Calculated properties

Crystal & Space group & Case & Functional & Result \\
\hline
Cd1 Se5 Zn4 & R3m, no. 160 & -2.25% biaxial strain in the (0001) plane, other dimensions held & HSE06 & lowest optical phonon at the zone centre (negative if imaginary) 30.11 cm⁻¹ \\
KAg2VO4 & I-42m & at 2.5 GPa & HSE06 & calculated smallest direct gap 2.458 eV \\
Ni2 Sb1 Sn1 & P$\bar{6}$m2, no. 187 & - & BLYP & calculated band gap 0.0 eV \\
spinel ZnGa2O4 & Fd-3m & -1.5% uniaxial strain along [111] & r2SCAN & calculated band gap 3.2 eV \\